bare RuAl (110) substrate, surface Ru atom (bonded to 6 Al and 4 Ru, and to 2 C of the adsorbate; 0.1 Å above the adsorbate-free surface's top heavy atom; one of 2 alike) beside intact adsorbed HfCp(NMe2)3, coverage 1.00 per nm² | PBEsol ΔSCF on r²SCAN+rVV10 geometries (remark: its lab check passed, but had no case like this; partly dissociated, with a bond stretched by over 18%; at best metastable, as a reacted form is lower) | Ru 3d5/2 core-level shift with respect to the substrate line: 0.23 eV